Computed values

PBEsol gives the (110) surface of Zr3Co2Cu (space group P4/mmm) (9.0 Å film) a WF of 3.8 eV.
LDA gives the (110) surface plane of orthorhombic Hg2Ba (space group Imma) (t_film = 10.8 Å) a WF of 3.2 eV.
r2SCAN predicts that a (100) thin film of Ag4Mg2Sr (thickness ≈ 11 Å, indices referred to the ordered cell, Zn substituted for the outermost Ag) has a WF of 4.0 eV.
HSE12s gives a sheet of HfZrNbS6 a WF of 5.5 eV.